DFT results

AM05 predicts that tetragonal Ti2NbSi2 (P4/mbm, no. 127) has an E_form of -0.85 eV/atom.

rVV10 gives orthorhombic Sr2AgHg (Amm2, no. 38) (remark: doubtful: it includes the strain energy of another functional's geometry) an E_form of -0.44 eV/atom.

PET-OMat-S (machine-learned potential) predicts that HfMoGe4 (C2/m) has an E_form of -0.22 eV/atom.

PBEsol gives monoclinic InWN3 (P2_1/m, no. 11) an E_form of -0.11 eV/atom.

PBEsol gives monoclinic Li2SrSnTeSe3 (Cm, no. 8) an E_form of -1.06 eV/atom.

r2SCAN+D3(BJ)-ATM gives tetragonal InVO4 (I4_1/amd, no. 141) an E_form of -2.23 eV/atom.

HSE06 gives monoclinic Mg2BeHg3Se3Te3 (Cm, no. 8) an E_form of -0.62 eV/atom.

PBEsol gives orthorhombic TiNb2C2 (Immm, no. 71) an E_form of -0.69 eV/atom.